Simulation summary

At the transition-state theory on optB88-vdW//r2SCAN+rVV10 (no better than guessing on published processes) level, the initial uptake of HfCl4 after the inhibitor (dimethylamino)trimethylsilane (100 Pa; a full layer wherever it stays) on clean Pt(111) vs. amorphous SiO2 with 4.1 OH/nm² (precursor pressure of 10 Pa) (remark: r2SCAN+rVV10 missed its lab check on sticking probabilities; first steps on ideal surfaces, not a film's selectivity; one patch of a glass that a learned potential made; the limits are for a further step that takes 1 s or no time; the slab has a lower form; this approach missed its lab check on selectivity; uptake on Pt(111) is rough; uptake on SiO2 may be too high) shows a lower limit of log10 of the uptake rate on Pt(111) over that on SiO2 (150 °C) of 7.0, a lower limit of log10 of the uptake rate on Pt(111) over that on SiO2 (250 °C) of 3.5, a upper limit of log10 of the uptake rate on Pt(111) over that on SiO2 (150 °C) of 10.0 and a upper limit of log10 of the uptake rate on Pt(111) over that on SiO2 (250 °C) of 8.1.